{"formula": "VZrS3Se", "sg": "P3m1", "case": "lattice parameters set to ZrSnS3Se values", "xc": "r2SCAN+rVV10", "N(E) within ~0.2 eV of EF [states/eV per atom]": 0.341, "spin polarisation in the vicinity of the Fermi level [%]": 83.52, "maximum local spin moment [Bohr magnetons]": 1.448}
{"formula": "SrMgInZn", "sg": "R3m", "xc": "AM05", "ΔHf [eV atom⁻¹]": -0.2}
{"formula": "C40 tantalum digermanide", "case": "at a pressure of 10 GPa", "xc": "LAK", "computed electronic band gap [eV]": 0.0, "measured": "TaGe2 (C40, P6222) at ambient pressure: band gap 0 eV (a metal, no gap)"}
{"formula": "La3Ag2LiO6", "sg": "C2/m", "xc": "MACE-MPA-0 (machine-learned potential)", "remark": "without LO-TO splitting", "maximum zone-center phonon frequency (no LO-TO splitting) [1/cm]": 616}
{"formula": "corundum divanadium trioxide", "sg": "R-3c", "case": "(11-20) plane strained biaxially by -2%", "xc": "PET-OMat-S (machine-learned potential)", "remark": "doubtful: it relaxed to a cell whose proportions differ from the given one's by over 8%", "lowest q = 0 optical phonon frequency ν_opt (minus sign if imaginary) [1/cm]": 211.5}
{"formula": "InZnLa4", "sg": "P4/mmm", "xc": "HSE06", "computed electronic band gap [eV]": 0.0}
{"formula": "Ga2Au2TeSe3", "sg": "C2", "xc": "vdW-DF3-opt2", "remark": "doubtful: the cell and its end members may not have kept one structure", "mixing enthalpy with respect to I-42d AuGaTe2 and I-42d AuGaSe2 [meV per atom]": -0.563}
{"formula": "BaCrNiAs2", "sg": "I-4m2", "case": "at 16 GPa", "xc": "vdW-DF-cx", "N(E) within ~0.2 eV of EF [states/eV per atom]": 0.533, "spin polarisation in the vicinity of the Fermi level [%]": 22.03, "maximum local spin moment [Bohr magnetons]": 1.907}
{"formula": "In4C2SSe", "sg": "I-4", "xc": "r2SCAN", "direction-averaged hole mass mh (harmonic mean) [m_0]": 0.178, "Hill-averaged shear modulus GH [GPa]": 38.44, "Young's modulus E in the Hill approximation [GPa]": 99.94, "c11 [GPa]": 119.0, "c12 [GPa]": 65.21}
{"formula": "RhSn2", "sg": "I4/mcm", "case": "+3% biaxial strain in the (110) plane", "xc": "WC", "N(E) within ~0.2 eV of EF [states/eV per atom]": 0.449, "elastic strain energy [meV per atom]": 20.95, "⟨σ∥⟩ (tension positive) [GPa]": 5.273}
{"formula": "LiNaK2Se2", "sg": "P-4m2", "xc": "WC", "ΔHf [eV atom⁻¹]": -1.2}
{"formula": "GaSb3Se4Te2", "sg": "R3m", "case": "(0001) plane strained biaxially by +1.6%", "xc": "HSE06", "computed lowest direct band-gap energy E_dir [eV]": 0.614}
{"formula": "GaBi (gallium bismide)", "sg": "Fm-3m", "xc": "PET-MAD-S 1.6 (machine-learned potential)", "remark": "without LO-TO splitting", "maximum zone-center phonon frequency (no LO-TO splitting) [1/cm]": 97}
{"formula": "W2VN3", "sg": "Cm", "xc": "r2SCAN+D3(BJ)", "average volume per atom [Å^3/atom]": 10}
{"formula": "Au2AgLiNa2C6", "sg": "C2", "xc": "PBEsol", "static dielectric constant ε0": 7}
{"formula": "AlGa2", "sg": "C2/m", "xc": "LDA", "N(E) within ~0.2 eV of EF [states/eV per atom]": 0.377, "mean carrier speed at the Fermi energy [10⁵ m/s]": 12.28}